First-principles data

r2SCAN+rVV10 run on a free-standing (111) film of 5 cation layers cut from polar orthorhombic (Pca21) HfO2, polar axis c, with 1 HF taken up on each face per 45 Å² cell (remark: not checked against measurements; includes the effect of the field from its faces' net charge) finished: excess stress per surface in the direction of the 7.11 Å cell edge (positive values tensile) = 1.54 N/m, half the slab's total excess 2D stress perpendicular to the 7.11 Å lattice vector (tensile positive) = 2.09 N/m, abs. excess shear stress (per face, along the 7.11 Å cell axis) = 0.01 N/m